DFT results

amorphous InGaZnO4 of low density (5.53 g/cm³), O atom (bonded to 2 In, 1 Ga and 1 Zn; to 1 In, 1 Ga and 1 Zn without the defect; 3.45 Å from the defect) at interstitial H (charge -1; as H on metal; nearest metals In at 1.7 Å, Zn at 2.7 Å, In at 2.7 Å, Zn at 3.9 Å and Ga at 3.9 Å) by r²SCAN (remark: such values missed their lab check; a learned potential made the glass; usually not the lowest form at this charge; includes a lasting rearrangement of the glass) → oxygen-17 quadrupolar coupling C_Q 3.79 MHz, quadrupolar asymmetry 0.13